Computed values

* Ta6NbMo in Cmmm, neutral C interstitial, 32-atom cell, from the pure elements: r²SCAN+SOC (remark: doubtful: it includes the strain energy of another functional's geometry) defect formation energy -1.30 eV
* intermetallic CoGa4Al in I4/mcm, No. 140, neutral cobalt vacancy defect (v(Co)), 24-site supercell, all Δμ = 0 relative to the elemental phases: SOGGA11 (remark: doubtful: it includes the strain energy of another functional's geometry) defect formation energy 1.59 eV